HISS predicts that the HgZn3STe3 (0 1 0) surface [Amm2] (film 12.7 angstroms in thickness) has an E_vac − E_CBM of 4.65 eV. r2SCAN gives a two-dimensional (2D) nanosheet of Co2TeO3Cl2 an E_vac − E_CBM of 5.87 eV.